According to PET-OMAD-S (machine-learned potential), Pd₄CuAl₃ (P4/mmm, no. 123) has a c44 of 80.05 GPa, a Poisson's ratio (Voigt–Reuss–Hill average) of 0.392, a speed of sound (longitudinal, polycrystalline) of 4.913 km s⁻¹, a shear sound speed (polycrystalline) of 2.073 km s⁻¹ and a Debye temperature derived from elastic moduli of 291.4 K.
Experiment gives Fe (δ, Im-3m) a mean surface energy of 1.91 J/m² (at melting point, in argon, zero creep). At the r²SCAN level, A15 Fe (001) (9.4 Å thick) shows a surface energy γ of 2.41 J m⁻².
According to r²SCAN, RuRh₂Pd (112̄0) (R3̄m, no. 166) (6.7 Å thick) (remark: doubtful) has a near-Fermi-level density of states (DOS, window half-width ≈ 0.2 eV) of 1.404 states/eV per atom.
According to r²SCAN, LaRh₂Si₂N (I4/mmm, no. 139) has a cell length a of 4.030 Å and a unit cell dimension c of 11.72 Å.
At the HSEsol+SOC level, the (100) surface of TaPt2Ni (Pmmn) (8.8 Å film) shows a theoretical bandgap energy of 0.00 eV.
According to GGA-PBEsol, Cr₂Ti₃NbN₆ (P3m1, no. 156) has a near-Fermi-level density of states (DOS, window half-width ≈ 0.4 eV) of 0.467 states/eV per atom, a spin polarisation near the Fermi level of 8.73 % and a maximum local spin moment of 1.990 Bohr magnetons.
At the HSE level, a (100) film of RuIr₂Co (t_film ≈ 8 Å, surface ∥ parent {110}_tet, Pt replacing the outermost Ru) shows a theoretical bandgap energy of 0.00 eV.
According to GGA-PBEsol, P_N in Sc₃N₂ (P3̄m1, no. 164) (1/14 substitution) has a near-Fermi-level density of states (DOS, window half-width ≈ 0.4 eV) of 0.384 states/eV per atom.
At the HSE level, BaAgSF (P4/nmm, no. 129) shows a volume of 21.2 Å^3/atom.
At the GGA-PBEsol level, CrPdP (101̄0) (P6̄2m, no. 189) (10.9 Å thick) shows a total magnetic moment per atom of 1.04 Bohr magnetons per atom.
According to r²SCAN, the (100) surface of ZrPt7Ge2 (I4/mmm) (8.0 Å film) has an average nearest-neighbour interatomic distance of 2.551 Å, a film thickness measured between the outermost atomic centers of 6.377 Å and a minimum interatomic distance of 2.473 Å.
According to HSE, TaMoRuRh₅ (Amm2, no. 38) has a theoretical bandgap energy of 0.00 eV.